PBE0-D3(BJ)/SMD//B3LYP-D4 predicts that the aqueous cleavage of the Si-Si bond of SiH2(SiH3)-SiH3 (a cluster model of silicon) by OH⁻ (4 further explicit waters, etchant at 1 mol/L, associative path) (remark: this method missed its lab check) has a Gibbs energy of the reactant complex relative to the separated reactants (25 °C) of 27.7 kJ/mol, a Gibbs energy of the first transition state relative to the separated reactants (Si-O forms, 25 °C) of 49.9 kJ/mol, a Gibbs energy of the first intermediate relative to the separated reactants (adduct, 25 °C) of 37.4 kJ/mol, a Gibbs energy of the second transition state relative to the separated reactants (Si-Si breaks, 25 °C) of 62.0 kJ/mol, a Gibbs energy of the second intermediate relative to the separated reactants (with the bond broken and a new group on the center, 25 °C) of 42.2 kJ/mol and a Gibbs energy of the third transition state relative to the separated reactants (H transfer, 25 °C) of 43.4 kJ/mol. r2SCAN ΔSCF predicts that a Ti atom (bonded to 1 H at 1.77 Å and 6 N at 2.11 to 2.17 Å; bonded to the added H; 2.1 Å into the electrode from the electrode's outer plane) at interstitial H (3.2 Å into the electrode from the electrode's outer plane) in a stack of TiN(001)–amorphous HfO2–TiN(001) junction (remark: atoms' shifts narrowly missed their lab check; one small model of the interface; the stack has a lower, rebuilt form) has a core-level Ti 2p binding-energy shift (relative to the same atom without the defect) of -0.05 eV. ωB97M-V//r2SCAN+rVV10 gives the reaction O-H* + O-ZrCl3* → (O)2ZrCl2* + HCl (later ligand exchange; following O-H* + ZrCl4 → O-ZrCl3* + HCl; the grafted Zr is bonded to one O and two OH of the surface) on hydroxylated (0001) surface of hexagonal La2O3 with 10.0 OH groups per nm² (A = 1.20 nm² per surface cell) (remark: not checked against measurements; may be largely strain; other bonds change too) a reaction energy (to the separated products) of 2.46 eV, a reaction energy (to the adsorbed products, before desorption) of 1.72 eV and a desorption energy of the gaseous product of 0.75 eV. rev-vdW-DF2 gives Mn substituting for one Cu atom at a depth of 3.6 Å in Cu(100) a height of Mn above the clean surface's top atoms of -3.54 Å, a displacement of Mn from the lattice site of 0.02 Å, a distance from Mn to the nearest Cu of 2.56 Å, a Bader charge of Mn of 0.54 e, a change in the slab's magnetic moment of 3.9 μB and a largest displacement of a host atom of 0.06 Å. TASK on r2SCAN geometries predicts that InSb (F-43m) with Cd on 6.25% of the In sites (9.0×10²⁰ cm⁻³) (periodic array of neutral dopants, at the undoped r2SCAN+rVV10 lattice, no spin-orbit coupling) (remark: the same calculation in HSE06 missed its lab check) has a rise of the absorption edge (undoped host with as many holes in rigid bands) of 0.624 eV, an optical effective mass (undoped host with as many holes in rigid bands) of 0.387 m_e and a unscreened plasma energy (undoped host with as many holes in rigid bands) of 1.79 eV. hybrid DFT (HSE06) gives the C_O-Sc_Hf associate in o-HfO2 (space group Pca2_1) (most favourable atomic arrangement for each defect charge) (remark: not checked against measurements) a lowest principal value of the elastic dipole (positive if it expands the crystal) (charge +3, Fermi level at the valence band top) of 4.4 eV, a middle principal value of the elastic dipole (positive if it expands the crystal) (charge +3, Fermi level at the valence band top) of 13.0 eV and a highest principal value of the elastic dipole (positive if it expands the crystal) (charge +3, Fermi level at the valence band top) of 18.2 eV. LC-ωPBE-D3(BJ)/SMD//B3LYP-D4 predicts that the aqueous oxidation of the Si-Si bond of SiH3-SiH3 (a cluster model of silicon) by H2O2 with HCl (+3 explicit H2O, [etchant] = 1 mol/L, preassociated, alternative to the lowest path, single-step oxidation) (remark: this method missed its lab check) has a Gibbs energy barrier at 25 °C (largest rise from the reactants or any minimum reached first) of 163.9 kJ/mol. DFT (r2SCAN) predicts that the Li_Mg-Ti_Mg associate in MgO (space group Fm-3m) (most favourable atomic arrangement for each defect charge) (remark: not checked against measurements) has a lowest principal value of the elastic dipole (positive if it expands the crystal) (charge +1, Fermi level at the valence band top) of -0.6 eV, a middle principal value of the elastic dipole (positive if it expands the crystal) (charge +1, Fermi level at the valence band top) of 0.2 eV and a highest principal value of the elastic dipole (positive if it expands the crystal) (charge +1, Fermi level at the valence band top) of 0.7 eV.